1. intermetallic Al3Ni [Pnma, no. 62], Ni excess of 0.2 at.%: RPBE + transition-state theory with r²SCAN vibrations (remark: the same calculation in r2SCAN missed its lab check on diffusion in compounds; leaves out a mechanism that could be faster; a lower path may exist) Arrhenius activation energy at 300 °C of the net-transport (not tracer) diffusivity of Ni (along c) 1.60 eV, log10 of the net-transport (not tracer) diffusivity of Ni in cm²/s at 100 °C (along c) -24.8, log10 of the net-transport (not tracer) diffusivity of Ni in cm²/s at 300 °C (along c) -17.2, log10 of the net-transport (not tracer) diffusivity of Ni in cm²/s at 400 °C (along c) -15.1
2. intermetallic Ni5Al3 [Cmmm, no. 65], 0.2 at.% Ni excess, a < b: RPBE + transition-state theory with r²SCAN vibrations (remark: the same calculation in r2SCAN missed its lab check on diffusion in compounds; a lower path may exist) Arrhenius activation energy at 300 °C of the net-transport (not tracer) diffusivity of Ni (along a) 2.29 eV, log10 of the net-transport (not tracer) diffusivity of Ni in cm²/s at 100 °C (along a) -31.9, log10 of the net-transport (not tracer) diffusivity of Ni in cm²/s at 300 °C (along a) -21.1, log10 of the net-transport (not tracer) diffusivity of Ni in cm²/s at 400 °C (along a) -18.1
3. NiSi (nickel silicide) [Pnma, no. 62], Si excess of 0.2 at.%: PBEsol + transition-state theory with r²SCAN vibrations (remark: the same calculation in r2SCAN missed its lab check on diffusion in compounds; a lower path may exist) Arrhenius activation energy at 300 °C of the net-transport (not tracer) diffusivity of Ni (along c) 2.15 eV, log10 of the net-transport (not tracer) diffusivity of Ni in cm²/s at 100 °C (along c) -33.3, log10 of the net-transport (not tracer) diffusivity of Ni in cm²/s at 300 °C (along c) -23.0, log10 of the net-transport (not tracer) diffusivity of Ni in cm²/s at 400 °C (along c) -20.2
4. Ni2Si [Pnma], 0.2 at.% excess Si: PBEsol + transition-state theory with r²SCAN vibrations (remark: the same calculation in r2SCAN missed its lab check on diffusion in compounds; a lower path may exist) Arrhenius activation energy at 300 °C of the net-transport (not tracer) diffusivity of Ni (along c) 1.24 eV, log10 of the net-transport (not tracer) diffusivity of Ni in cm²/s at 100 °C (along c) -20.2, log10 of the net-transport (not tracer) diffusivity of Ni in cm²/s at 300 °C (along c) -14.2, log10 of the net-transport (not tracer) diffusivity of Ni in cm²/s at 400 °C (along c) -12.6